{"compound": "YNbGa", "space_group": "P4/nmm", "method": "LAK", "remark": "doubtful: it includes the strain energy of another functional's geometry", "enthalpy of formation [eV per atom]": -0.47}
{"compound": "LiPtGa2", "space_group": "Fm-3m", "method": "PBEsol", "enthalpy of formation [eV per atom]": -0.64}